First-principles data

compound	space group	case	method	remark	highest zone-center phonon [cm⁻¹]
Co3Cu4	R-3m	-	PET-OMat-S (machine-learned potential)	without LO-TO splitting	265
antiperovskite Ca3SbN	-	-1% strain applied along the [110] axis	GGA-PBEsol	without LO-TO splitting	327